First-principles data

Crystal  Case  Functional  Remark  Result
amorphous Al2O3 with 7.2 OH per nm²  reaction O-H* + MoF6 → O-MoF5* + HF at a full inhibitor layer of bis(dimethylamino)dimethylsilane (bound by SiMe2(NMe2)2 + H* → SiC4H12N* + C2H7N; 1.8 per nm²), less one molecule per cell,, 1.11 nm² cell, gas at 10 Pa  transition-state theory on HSE06-D3(BJ)//r2SCAN+rVV10  not checked against measurements; one patch of a glass that a learned potential made; the slab has a lower form; with estimated vibrations  activation energy of the reaction from the adsorbed state, from the local Arrhenius slope at 400 °C 0.56 eV; log10 of the first-order rate constant for reaction of the adsorbed species, in s⁻¹, at 400 °C 9.0; log kb (base 10, backward reaction, s⁻¹) at 400 °C 3.1; log10 of the probability of reaction per gas-surface collision at 400 °C -1.3
bare W(110)  reaction Hf(NMe2)4 → C8H23HfN4* + H* (by C-H scission; Hf(NMe2)4 = tetrakis(dimethylamido)hafnium) at a full inhibitor layer of 2,2,6,6-tetramethyl-3,5-heptanedione (enol) (bound by Hthd → C11H19O2* + ½ H2; 1.3 per nm²), 1.48 nm² cell, gas at 10 Pa  transition-state theory on rev-vdW-DF2//r2SCAN+rVV10  not checked against measurements; with estimated vibrations  activation energy of the reaction from the adsorbed state, from the local Arrhenius slope at 250 °C 0.86 eV; log10 of the first-order rate constant for reaction of the adsorbed species, in s⁻¹, at 250 °C 0.2; log10 of the probability of reaction per gas-surface collision at 250 °C -13.1